DFT results

[TASK] N_O near the a-HfO2/a-In3GaZn2O8 interface, site in the amorphous In3GaZn2O8 film, 0.5 Å off interface 1, bonds to 1 gallium, 1 hafnium and 1 zinc (remark: one site in one model; includes a wider rearrangement of the stack; the same calculation in HSE06 missed its lab check): Hubbard U of the defect level, U_eff, with q = 0 as the middle charge state = 0.92 eV
[HISS] Sb on Si's site near the interface of SiO2 on Si(001) (model 3), site in the amorphous SiO2 film, 1.2 Å off interface 2, CN = 4 (O) (remark: one site in one model; includes a wider rearrangement of the stack; not converged with the cell's size; the same calculation in HSE06 missed its lab check): Hubbard U of the defect level, U_eff, with q = 0 as the middle charge state = 0.47 eV